Simulation summary

When the reaction Zn-O-H* + Zr(NMe2)4 → Zn-O-Zr(NMe2)3* + HNMe2 (next cycle's ligand exchange; following O-H* + ZnMe2 → O-ZnMe* + CH4 and then O-ZnMe* + H2O → O-Zn(OH)* + CH4; the grafted Zn is bonded to one O and one OH of the surface) on OH-terminated α-cristobalite SiO2(101) with 4.9 OH nm⁻² as single silanols (lateral cell size 1.63 nm²) is calculated with HSE06-D3(BJ)//r²SCAN+rVV10, the vacuum-referenced LUMO level of the slab after the step and desorption of any gaseous product is -0.86 eV.